Calculated properties

Task: estimate the HSE06 hybrid DFT result for CsCa4As3 in P4/mmm.
Answer: theoretical smallest direct gap 1.413 eV

Q: What does SG4 give for ordered Sc0.375In0.375Al0.25N in P2/m (uniaxially strained by -2% along [010])?
A: The theoretical smallest direct gap is 2.193 eV.

Task: estimate the PET-OMAD-S (machine-learned potential) result for Cs2ZrBrCl5 in Cm.
Answer: bulk modulus 12 GPa

Task: estimate the HISS result for Na2GeCl4 in Cmmm.
Answer: bulk modulus 17 GPa

Task: estimate the r²SCAN+SOC result for Ca4MgAg in P4/mmm.
Answer: theoretical band gap 0.00 eV

Task: estimate the evGW@r²SCAN result for ordered Cs1.5Li1.5Sb in R-3m.
Answer: theoretical band gap 2.46 eV

Q: What does DFT (PBEsol) give for CsRbLiRhBr6 in P3m1 (-1.5% (11-20) biaxial strain)?
A: The energy relative to the unstrained cell is 1.148 meV/atom and the mean in-plane stress, positive in tension is -0.423 GPa.

Task: estimate the DFT-LDA result for LiSrRhF6 in P312.
Answer: volume 13.1 Å³ per atom